Simulation summary

Zr6RhAs2 (space group P31m)
functional: optB88-vdW
density of states within about 0.4 eV of the Fermi level: 0.854 states/eV per atom

Ca2Rh3Al (space group R-3m), neutral Al on the Ca site, 24-site supercell
functional: PBEsol
density of states within about 0.4 eV of the Fermi level: 0.665 states/eV per atom

VMo2TaS8 (space group P3m1), neutral Ta on the Mo site (site 2 of 2), 36-site supercell
functional: r2SCAN+D3(BJ)
remark: doubtful
density of states within about 0.4 eV of the Fermi level: 0.323 states/eV per atom
spin polarisation near the Fermi level: -10.32 %
net spin moment of the cell: 2.999 μB

Au5Ag (space group P-6m2), Zn substituting for Ag, 1 in 4
functional: rMS-RPBEl
density of states within about 0.4 eV of the Fermi level: 0.312 states/eV per atom

MgZn2-type Na2Ba
functional: PBEsol
density of states within about 0.4 eV of the Fermi level: 0.823 states/eV per atom

Mg2FeRh4Ge (space group P4/mmm), neutral Rh on the Mg site (site 2 of 2), 32-site supercell
functional: r2SCAN+rVV10
density of states within about 0.4 eV of the Fermi level: 0.336 states/eV per atom
spin polarisation near the Fermi level: -15.05 %
net spin moment of the cell: 20.48 μB
largest spin moment on one atom: 3.550 μB

Y3WO7 (space group C2221), S substituting for O (site 2 of 5), 1 in 28
functional: HSE06
density of states within about 0.4 eV of the Fermi level: 0.001 states/eV per atom

Ti4AlSnC2 (space group P-6m2)
functional: AM05
density of states within about 0.4 eV of the Fermi level: 0.426 states/eV per atom

MgLa2Au3Ga4 (space group P-4m2), neutral vacancy on the Ga sublattice (site 2 of 3), 30-site supercell
functional: HSE06
density of states within about 0.4 eV of the Fermi level: 0.440 states/eV per atom

Co3Pt13 (space group Amm2)
functional: PBEsol
density of states within about 0.4 eV of the Fermi level: 1.352 states/eV per atom
spin polarisation near the Fermi level: -31.21 %
largest spin moment on one atom: 2.102 μB

Sr2IrGa2 (space group C2/m), neutral Ga self-interstitial, 30-site supercell
functional: r2SCAN+SOC
density of states within about 0.4 eV of the Fermi level: 0.604 states/eV per atom

Pd3AuCu2Sn8 (space group Pm)
functional: HSE12s
density of states within about 0.4 eV of the Fermi level: 0.321 states/eV per atom

MgCo6GaC2 (space group Fm-3m), neutral vacancy on the Ga sublattice, 40-site supercell
functional: r2SCAN+rVV10
density of states within about 0.4 eV of the Fermi level: 0.562 states/eV per atom
spin polarisation near the Fermi level: -13.47 %
net spin moment of the cell: 15.96 μB
largest spin moment on one atom: 1.109 μB

TiW2Mo4Al (space group R-3m)
functional: HISS
density of states within about 0.4 eV of the Fermi level: 0.623 states/eV per atom

ZrAuInSn (space group Pmmm), neutral In vacancy, 32-atom cell
functional: PBEsol
density of states within about 0.4 eV of the Fermi level: 0.419 states/eV per atom

TiCu5In2 (space group P4/mmm), neutral Cu on the In site (14-fold site), 32-site supercell
functional: r2SCAN
density of states within about 0.4 eV of the Fermi level: 0.418 states/eV per atom